Simulation summary

According to AM05, LiTlZrF6 (lithium thallium zirconium fluoride) in P312 (-3% biaxial strain in the (0001) plane) has a volume of 17.1 Å³ per atom.
At the PET-MAD-S 1.6+D3(BJ) (machine-learned potential) level, InGaAt6 in C2 shows a volume of 38.8 Å³ per atom.